r2SCAN meta-GGA run on WSr2N3 [No. 2] finished: mean phonon frequency (Sr) = 129 cm-1, mean phonon frequency (W) = 185 cm-1, mean phonon frequency (N) = 458 cm-1
r2SCAN+rVV10 run on BaTeSe [No. 9] finished: mean phonon frequency (Ba) = 82 cm-1, mean phonon frequency (Te) = 91 cm-1, mean phonon frequency (Se) = 103 cm-1
r2SCAN+U run on ScFeSr3O6 [No. 167] finished: mean phonon frequency (Sr) = 147 cm-1, mean phonon frequency (Fe) = 256 cm-1, mean phonon frequency (Sc) = 288 cm-1, mean phonon frequency (O) = 370 cm-1
r2SCAN+rVV10 run on GaMgAgTe3 [No. 8] finished: mean phonon frequency (Ag) = 80 cm-1, mean phonon frequency (Mg) = 231 cm-1, mean phonon frequency (Ga) = 156 cm-1, mean phonon frequency (Te) = 105 cm-1
r2SCAN meta-GGA run on Zn2CuSr2P3 [No. 194] finished: mean phonon frequency (Sr) = 123 cm-1, mean phonon frequency (Cu) = 142 cm-1, mean phonon frequency (Zn) = 133 cm-1, mean phonon frequency (P) = 254 cm-1
r2SCAN+rVV10 run on Ba5Sb3 [No. 193] finished: mean phonon frequency = 76 cm-1, Debye temperature of the mean phonon frequency = 146 K, widest phonon gap = 0 cm-1, zero point energy = 14.1 meV/atom, isochoric specific heat at 298 K = 0.187 J/(g K)
r2SCAN meta-GGA run on TiZnY2O6 [No. 146] finished: mean phonon frequency (Y) = 181 cm-1, mean phonon frequency (Zn) = 170 cm-1, mean phonon frequency (Ti) = 327 cm-1, mean phonon frequency (O) = 417 cm-1
r2SCAN meta-GGA run on AuAgP3 [No. 12] finished: mean phonon frequency (Ag) = 92 cm-1, mean phonon frequency (Au) = 77 cm-1, mean phonon frequency (P) = 319 cm-1
r2SCAN+rVV10 run on RuLiCs2Cl6 [No. 164] finished: mean phonon frequency (Cs) = 56 cm-1, mean phonon frequency (Li) = 263 cm-1, mean phonon frequency (Ru) = 189 cm-1, mean phonon frequency (Cl) = 173 cm-1
r2SCAN meta-GGA run on SnCr2MgSe6 [No. 146] finished: mean phonon frequency (Mg) = 224 cm-1, mean phonon frequency (Cr) = 203 cm-1, mean phonon frequency (Sn) = 129 cm-1, mean phonon frequency (Se) = 148 cm-1
r2SCAN+rVV10 run on HgGaSbTe [R3m] finished: mean phonon frequency = 114 cm-1, Debye temperature of the mean phonon frequency = 219 K, widest phonon gap = 21 cm-1, zero point energy = 21.2 meV/atom, isochoric specific heat at 298 K = 0.186 J/(g K)
r2SCAN meta-GGA run on ErTaO4 [C2/c] finished: mean phonon frequency (Er) = 138 cm-1, mean phonon frequency (Ta) = 186 cm-1, mean phonon frequency (O) = 465 cm-1
r2SCAN meta-GGA run on MnMg2LaN4 [No. 31] finished: mean phonon frequency (La) = 117 cm-1, mean phonon frequency (Mg) = 315 cm-1, mean phonon frequency (Mn) = 333 cm-1, mean phonon frequency (N) = 479 cm-1
r2SCAN+U run on brownmillerite (AlFeCa2O5) finished: mean phonon frequency (Ca) = 211 cm-1, mean phonon frequency (Fe) = 259 cm-1, mean phonon frequency (Al) = 477 cm-1, mean phonon frequency (O) = 419 cm-1
r2SCAN+U+rVV10 run on vivianite (Fe3(PO4)2·8H2O) finished: mean phonon frequency (Fe) = 204 cm-1, mean phonon frequency (H) = 1698 cm-1, mean phonon frequency (P) = 634 cm-1, mean phonon frequency (O) = 455 cm-1
r2SCAN meta-GGA run on NiZr2As2 [No. 194] finished: mean phonon frequency (Zr) = 151 cm-1, mean phonon frequency (Ni) = 197 cm-1, mean phonon frequency (As) = 202 cm-1
r2SCAN meta-GGA run on SrGaTaO5 [C2/c] finished: mean phonon frequency (Sr) = 134 cm-1, mean phonon frequency (Ga) = 257 cm-1, mean phonon frequency (Ta) = 179 cm-1, mean phonon frequency (O) = 446 cm-1
r2SCAN meta-GGA run on PdSnF6 [P-31c] finished: mean phonon frequency (Pd) = 159 cm-1, mean phonon frequency (Sn) = 217 cm-1, mean phonon frequency (F) = 304 cm-1
r2SCAN meta-GGA run on FeCaAsF [No. 129] finished: mean phonon frequency (Ca) = 185 cm-1, mean phonon frequency (Fe) = 194 cm-1, mean phonon frequency (As) = 167 cm-1, mean phonon frequency (F) = 264 cm-1
r2SCAN meta-GGA run on CaSrSi [No. 62] finished: mean phonon frequency (Sr) = 93 cm-1, mean phonon frequency (Ca) = 166 cm-1, mean phonon frequency (Si) = 197 cm-1
r2SCAN+rVV10 run on MnCs2Se2 [No. 72] finished: mean phonon frequency (Cs) = 58 cm-1, mean phonon frequency (Mn) = 164 cm-1, mean phonon frequency (Se) = 115 cm-1
r2SCAN+U run on triphylite (FeLiPO4) finished: mean phonon frequency (Li) = 321 cm-1, mean phonon frequency (Fe) = 202 cm-1, mean phonon frequency (P) = 640 cm-1, mean phonon frequency (O) = 506 cm-1
r2SCAN meta-GGA run on LiRbO [No. 62] finished: mean phonon frequency (Rb) = 81 cm-1, mean phonon frequency (Li) = 469 cm-1, mean phonon frequency (O) = 290 cm-1
r2SCAN+rVV10 run on InAsS [P21/m] finished: mean phonon frequency = 156 cm-1, Debye temperature of the mean phonon frequency = 299 K, widest phonon gap = 0 cm-1, zero point energy = 29.0 meV/atom, isochoric specific heat at 298 K = 0.319 J/(g K)
r2SCAN meta-GGA run on Be12V [No. 139] finished: mean phonon frequency (V) = 249 cm-1, mean phonon frequency (Be) = 530 cm-1
r2SCAN+U run on PtNiF6 [No. 163] finished: mean phonon frequency (Ni) = 227 cm-1, mean phonon frequency (Pt) = 199 cm-1, mean phonon frequency (F) = 349 cm-1
r2SCAN meta-GGA run on IrFe15 [No. 221] finished: mean phonon frequency (Fe) = 218 cm-1, mean phonon frequency (Ir) = 141 cm-1
r2SCAN meta-GGA run on Mn4GaAl [P-1] finished: mean phonon frequency (Mn) = 172 cm-1, mean phonon frequency (Ga) = 153 cm-1, mean phonon frequency (Al) = 265 cm-1
r2SCAN meta-GGA run on Al8Fe4Eu [No. 139] finished: mean phonon frequency (Eu) = 115 cm-1, mean phonon frequency (Fe) = 211 cm-1, mean phonon frequency (Al) = 268 cm-1
r2SCAN+rVV10 run on ZnNdCsTe3 [No. 63] finished: mean phonon frequency (Cs) = 54 cm-1, mean phonon frequency (Nd) = 97 cm-1, mean phonon frequency (Zn) = 121 cm-1, mean phonon frequency (Te) = 97 cm-1
r2SCAN+U run on Cr2MnTeO8 [No. 65] finished: mean phonon frequency = 429 cm-1, Debye temperature of the mean phonon frequency = 824 K, widest phonon gap = 22 cm-1, zero point energy = 79.9 meV/atom, isochoric specific heat at 298 K = 0.504 J/(g K)
r2SCAN meta-GGA run on FeBaN2 [No. 64] finished: mean phonon frequency (Ba) = 93 cm-1, mean phonon frequency (Fe) = 291 cm-1, mean phonon frequency (N) = 426 cm-1